Simulation summary

Task: estimate the r2SCAN+rVV10 result for the reaction O-H* + butanal → O-(butanal·H)* on amorphous SiO2 surface bearing 4.1 OH groups per nm² (1.45 nm² periodic slab model) (remark: this method missed its lab check on barriers; one patch of a glass that a learned potential made; the slab has a lower form).
Answer: barrier height measured from the adsorbed state 1.19 eV and transition-state energy relative to the separated reactants 0.00 eV

Task: estimate the r2SCAN+rVV10//rev-vdW-DF2 result for splitting of CCH2CH2CCCH2CHC* into co-products CCH2CH2C* and CCH2CHC* on the (211) face of iridium (remark: not checked against measurements).
Answer: reaction energy with each species adsorbed separately -0.43 eV